DFT results

DFT-PBEsol predicts that a tungsten-for-titanium substitution (WTi) in TiCoNiGa (space group F-43m) (1 out of 8) has a density of states within about 0.4 eV of the Fermi level of 0.890 states/eV per atom, a spin polarisation near the Fermi level of -3.28 % and a largest spin moment on one atom of 0.518 μB.
DFT-PBEsol predicts that a neutral Al vacancy in Ba2CaPt7Al2 (space group R-3m) (48-atom cell) (remark: doubtful: it relaxed to a cell whose proportions differ from the given one's by over 8%) has a density of states within about 0.4 eV of the Fermi level of 0.406 states/eV per atom.
DFT-PBEsol predicts that AgIn4Bi (space group Pm) has a density of states within about 0.4 eV of the Fermi level of 0.416 states/eV per atom.
DFT-PBEsol predicts that La3Au8In3 (space group P-1) has a density of states within about 0.4 eV of the Fermi level of 0.521 states/eV per atom.
PBEsol+SOC gives a zinc-for-platinum substitution (ZnPt) in α-Pt2Si (doped with 12.5% zinc) a density of states within about 0.4 eV of the Fermi level of 0.347 states/eV per atom.
DFT-r2SCAN gives Pt3NiSe8 (space group R-3m) a density of states within about 0.4 eV of the Fermi level of 0.188 states/eV per atom.
DFT-r2SCAN predicts that CaCu6Sb4 (space group P3) has a density of states within about 0.4 eV of the Fermi level of 0.358 states/eV per atom.
DFT-PBEsol gives a zinc-for-niobium substitution (ZnNb) in CrB-type NbB (1 out of 14) a density of states within about 0.4 eV of the Fermi level of 0.275 states/eV per atom.
DFT-r2SCAN gives a neutral missing silver atom (VAg) (site 2 of 3) in Ag5F6 (space group C2/m) (33 atoms/cell) a density of states within about 0.4 eV of the Fermi level of 0.457 states/eV per atom.
r²SCAN+D3(BJ) predicts that a cadmium-for-silver substitution (CdAg) in AgS2 (space group Fmmm) (1 out of 10) has a density of states within about 0.4 eV of the Fermi level of 0.178 states/eV per atom.
DFT-r2SCAN predicts that a magnesium-for-manganese substitution (MgMn) in MnPd2Au (space group P4/mmm) (doped with 25% magnesium) has a density of states within about 0.4 eV of the Fermi level of 0.433 states/eV per atom, a spin polarisation near the Fermi level of -6.42 %, a net spin moment of the cell of 13.56 μB and a largest spin moment on one atom of 4.327 μB.
SOGGA predicts that TiSi2 (space group P3_212) has a density of states within about 0.4 eV of the Fermi level of 0.404 states/eV per atom.
DFT-HSE06 predicts that a neutral missing antimony atom (VSb) (4-fold site) in CaNiSb2 (space group P4/nmm) (32 atoms/cell) has a density of states within about 0.4 eV of the Fermi level of 0.391 states/eV per atom.
DFT-PBEsol gives Ba2C2Cl (space group C2/c) (remark: doubtful: the average over energy may be far from the value at the Fermi level itself, and can even change the other way) a density of states within about 0.4 eV of the Fermi level of 0.355 states/eV per atom.
DFT-PBEsol predicts that a neutral Al vacancy in Sc4Ag2ZnAl (space group R-3m) (32-atom cell) has a density of states within about 0.4 eV of the Fermi level of 1.015 states/eV per atom.
rev-vdW-DF2 gives Mg4Au6InHg (space group P2/m) a density of states within about 0.4 eV of the Fermi level of 0.260 states/eV per atom.
optB88-vdW gives a cerium-for-niobium substitution (CeNb) (4-fold site) in γ-Nb4N3 (doped with 5% cerium) a density of states within about 0.4 eV of the Fermi level of 0.523 states/eV per atom.
r²SCAN-L predicts that a neutral missing yttrium atom (VY) in Mg8YZn4 (space group C2/m) (52 atoms/cell) has a density of states within about 0.4 eV of the Fermi level of 0.366 states/eV per atom.
DFT-HSE06 predicts that a substitutional strontium dopant (SrTi) in hexagonal close-packed Ti (doped with 5.56% strontium) has a density of states within about 0.4 eV of the Fermi level of 0.730 states/eV per atom.
BEEF-vdW gives neutral antisite calcium on the palladium sublattice (CaPd) (next to 8 Ca and 6 Pd) in Ca5Pd4Au (space group P4/mmm) (40 atoms/cell) a density of states within about 0.4 eV of the Fermi level of 0.411 states/eV per atom.
HSE06+D3(BJ) predicts that a neutral missing platinum atom (VPt) (site 2 of 3) in ZrSnPt3Se10 (space group P3m1) (45 atoms/cell) has a density of states within about 0.4 eV of the Fermi level of 0.227 states/eV per atom.
DFT-r2SCAN predicts that a titanium-for-ytterbium substitution (Ti(Yb)) in zircon-type YbVO4 (1 out of 6) (remark: 4f moments left out) has a density of states within about 0.4 eV of the Fermi level of 0.042 states/eV per atom, a spin polarisation near the Fermi level of 53.96 %, a net spin moment of the cell of 1.001 μB and a largest spin moment on one atom of 0.742 μB.
DFT-r2SCAN predicts that Nb2Mo2O9N (space group Imma) (two widely spaced dopants) has a density of states within about 0.4 eV of the Fermi level of 0.174 states/eV per atom and an interaction energy of the pair (negative for attraction) of -0.136 eV.
GAM gives La2Ni4GeP3 (space group Cmm2) a density of states within about 0.4 eV of the Fermi level of 0.567 states/eV per atom.